orthorhombic Ni3Fe2Mn [No. 51], +1.5% axial strain along [001] at fixed cross-section; DFT (PBE); density of states within about 0.4 eV of the Fermi level 1.029 states/eV per atom; spin polarisation near the Fermi level -14.05 %; largest spin moment on one atom 2.684 μB; energy relative to the unstrained cell 2.183 meV/atom; uniaxial stress, positive in tension 4.052 GPa
GaBi3Se3Te3, 2D form, in the Bi3SbSe3Te3 lattice; DFT (PBE); mean distance to the nearest neighbour 2.845 Å; height between the outermost atoms 7.294 Å; mean distance from the Ga site to its 6 nearest neighbours 3.035 Å
tetragonal magnesia [No. 136], in the ZnO lattice; hybrid DFT (HSE06); calculated band gap 5.13 eV; vs expt.: unstrained MgO (rock-salt, Fm-3m): band gap = 7.8 eV (approximate)
monoclinic NiPt2CoSi4 [No. 6]; DFT-LDA; formation energy -0.70 eV/atom